DD-PBE0 on HSE06 geometries predicts that B-site Ni in c-boron nitride (charge 0, spin 3/2, about Td symmetry, nucleus: B with 4 N at 1.53 to 1.58 Å, 2.6 Å from the atom with the most spin, mean of 12 alike) (remark: the sign means little, as η is near 1) has a ¹¹B quadrupolar coupling constant C_Q of 0.22 MHz.